DFT results

An O atom (in C5H3F6O2; bonded to C, and to Si of the surface; accepting an H bond from O) of reacted hexafluoroacetylacetone (enol) (turned into C5H3F6O2 (with H from the slab, on Si)) on hydrogen-passivated Si(110) surface with one H per outermost Si atom (adsorbate coverage of 0.80 per nm²) was studied in HSE06 ΔSCF on r2SCAN+rVV10 geometries (remark: not checked against measurements; other products may be lower), where its O 1s CLBE shift referenced to the O bonded to C in the free Hhfac molecule equals -2.06 eV.